{"compound": "cubic diamond (carbon)", "system": "complex formed by a substitutional Be atom and a substitutional Be atom, charge +1, spin 1/2, about Cs symmetry, nucleus: C with 3 C at 1.50 to 1.53 Å and 1 Be at 1.86 Å, 2.71 Å from the atom with the most spin, mean of 2 alike", "method": "HSE06 hybrid DFT", "carbon-13 contact hyperfine coupling [MHz]": 38.2, "dipolar ¹³C hyperfine coupling constant T (A∥ = a_iso + 2T) [MHz]": 14.1, "net unpaired spin inside the atomic Voronoi polyhedron [electrons]": 0.119, "s-orbital spin population in the atom's PAW sphere [electrons]": 0.008, "atomic p spin population ρp (PAW sphere) [electrons]": 0.075}